DFT results

Compound & Space group & System & Functional & Remark & Cell spin magnetic moment [μ_B] & Largest atomic spin magnetic moment [μ_B] \\
\hline
CdMn3Se4 & P3m1 & Bi substituting for Se (site 4 of 4), under +2.4% of biaxial strain in the (0001) plane, 6.25% Bi & PW91 & - & 59 & 4.653 \\
BaCaF4 & R-3m & Na substituting for Ba, 1 in 4 & PBE+D3(BJ) & - & 0.998 & 0.143 \\
CdTe (cadmium telluride) & P3m1 & neutral Cd$_\text{Te}$ center, cell size N$_{atoms}$ = 36 & DFT-PBE & doubtful & 0.248 & 0.036 \\
Cd3ZnTe4 & P-43m & Ga substituting for Zn, 1 in 4 & DFT-PBEsol & doubtful & 0.499 & 0.109 \\
CdI2-type magnesium iodide & P-3m1 & Se$_\text{I}$ center, on 1 of 18 sublattice sites & r2SCAN+D3(BJ) & - & 0.999 & 0.451 \\
In2Ga2SSe3 & P3m1 & As substituting for Se (site 3 of 3), 8.33% As & PBE+D3 & doubtful & 0.218 & 0.088 \\
LaAlO$_{3}$ (LAO) & Imma & neutral V$_\text{La}$ center, cell size N$_{atoms}$ = 40 & DFT-PBEsol & doubtful: the moment doesn't fit the electron count, so bands are partly filled on this k-mesh & 0.862 & 0.041 \\
cubic spinel germanium nitride & - & C$_\text{N}$ center, doped with 12.5% carbon & DFT-PBE & - & 0.908 & 0.252 \\
MoSTe & P-3m1 & neutral Te$_\text{Mo}$ center, 24-atom supercell, +3% in-plane biaxial strain, (0001)-oriented in the ordered crystal's frame & rev-vdW-DF2 & doubtful & 0.243 & 0.027 \\
RbNaH2O2 & Pm & neutral H vacancy (site 2 of 2), 48-atom cell & DFT-PBE & - & 1 & 0.703 \\
Sc$_{2}$InAl$_{3}$N$_{6}$ (scandium indium aluminum nitride) & Amm2 & neutral V$_\text{Sc}$ center (site 1 of 2), cell size N$_{atoms}$ = 24 & DFT-PBEsol & doubtful: the moment doesn't fit the electron count, so bands are partly filled on this k-mesh & 1.742 & 0.542 \\
rock salt cesium chloride & - & Se$_\text{Cl}$ center, on 1 of 16 sublattice sites & DFT (LDA) & - & 1 & 0.939 \\
SnGeO4 & P-421m & V substituting for Sn, 25% V & mBJ & - & 1 & 0.909 \\
rutile nickel(II) fluoride & P4$_{2}$/mnm & Se$_\text{F}$ center, 1-in-16 doping, with -0.8% equibiaxial strain parallel to (001) & r2SCAN+rVV10 & - & 1 & 1.702 \\
MnSe (manganese selenide) & R-3m & neutral Se$_\text{i}$ center, cell size N$_{atoms}$ = 28 & DFT-PBEsol & - & 2 & 3.989 \\
Cs$_{4}$CdAsP & R3m & Bi$_\text{Cd}$ center, on 1 of 4 sublattice sites & DFT-PBEsol & - & 1 & 0.108 \\